SnLa2O (space group P4/nmm, No. 129), (001) face / DFT-r2SCAN / work function: 3.35 eV